Compound, Symmetry, Theory, Remark, Formation energy [eV per atom], lab value
Mn₈Al, I4/mmm, DFT-PBEsol, -, -0.04, -
VRuNiSi₃, Pmm2, DFT-r2SCAN, -, -0.39, -
SiC, P3m1, TPSS, doubtful: it includes the strain energy of another functional's geometry, 0.43, "SiC (phase not stated): formation enthalpy = -15 kcal/mol, or -0.325 eV/atom (298 K)"
Ca₄ZnCu₅In₂, Amm2, r²SCAN+D3(BJ), doubtful: it includes the strain energy of another functional's geometry, -0.22, -
ReFe₄Co₄Ni, P4mm, SevenNet-l3i5 (machine-learned potential), doubtful: it relaxed to a cell whose proportions differ from the given one's by over 8%, -0.01, -
V₂Pt₃, I4/mmm, DFT-PBEsol, -, -0.57, -
Zn₃Al₂S₅Se, R3, AM05, doubtful: it includes the strain energy of another functional's geometry, -0.82, -
Pb₄CdSe₂Te₃, I4mm, DFT-r2SCAN, -, -0.53, -
Au₄AgGa, Cmmm, r²SCAN+rVV10, -, -0.05, -
PtMoSe₃Te, Pm, DFT (LDA), -, -0.12, -
ScGe3, Cmcm, SOGGA, doubtful: it includes the strain energy of another functional's geometry, -0.51, -
Fe2Mn, Immm, optB86b-vdW, not the ground state; doubtful: it includes the strain energy of another functional's geometry, 0.03, -
V₃Te, I4̄2m, TM, doubtful: it includes the strain energy of another functional's geometry, -0.03, -
Cs₂IrF₆, Fm3̄m, DFT (LDA), doubtful: it includes the strain energy of another functional's geometry, -2.50, -
WMnFeGa, P4₂22, N12, -, -0.20, -
V2MoNi, P4/mmm, rSCAN, doubtful: it includes the strain energy of another functional's geometry, -0.07, -
V₂ReS₄Se₂, P3m1, r²SCAN+D3(BJ), doubtful: it includes the strain energy of another functional's geometry, -0.78, -
WNi₈, I4/mmm, optB88-vdW, doubtful: it includes the strain energy of another functional's geometry, -0.07, -
Pu2Pt2Ge, P4/mbm, DFT-PBEsol, not the ground state, -0.79, -
CuInGaTe₄, P222, DFT-r2SCAN, -, -0.30, -
BaPdGa, P2₁/c, DFT-HSE06, -, -0.74, -
C₁₀H₁₂Cl₂CuN₄O₂, P1̄, r²SCAN+D3(BJ), -, -0.24, -
V₅InC₂, Immm, DFT-HSE06, -, -0.40, -
Co3Zn4, R-3m, SevenNet-l3i5 (machine-learned potential), "doubtful: the cells may differ in a second way, such as a distortion that only some of them made, so their differences needn't come from the stated change", -0.01, -
MnNi₆Cu, P4/mmm, DFT-PBEsol, -, -0.02, -
Sn2Se3Te, P-6m2, r²SCAN+rVV10, -, -0.12, -
Cd₂SnGeAs₄, Aem2, TM, doubtful: it includes the strain energy of another functional's geometry, -0.01, -
LiBGeS4, I-4, MS0, -, -0.72, -
TaPtTe₄, P2/m, r²SCAN+rVV10, doubtful: it includes the strain energy of another functional's geometry, -0.28, -
Mg₂IrCuO₆, R3, optPBE-vdW, doubtful: it includes the strain energy of another functional's geometry, -1.64, -
Fe13CoIr2, P4/mmm, MACE-MPA-0 (machine-learned potential), -, -0.02, -
Sn₆CO₂, P3̄1m, DFT-r2SCAN, -, 0.26, -